Calculated properties

| compound | case | functional | remark | base-10 logarithm of the TiN(100)-to-Al2O3 uptake rate ratio at 150 °C |
|---|---|---|---|---|
| bare TiN(100) versus amorphous Al2O3 with 7.2 OH per nm² | initial uptake of bis(cyclopentadienyl)dihydridomolybdenum after the inhibitor (dimethylamino)trimethylsilane (100 Pa; a layer with a one-molecule gap in each cell wherever it stays), precursor at 10 Pa | transition-state theory on optB88-vdW//r2SCAN+rVV10 (no better than guessing on published processes) | r2SCAN+rVV10 missed its lab check on sticking probabilities; first steps on ideal surfaces, not a film's selectivity; one patch of a glass that a learned potential made; the slab has a lower form; this approach missed its lab check on selectivity | 17.2 |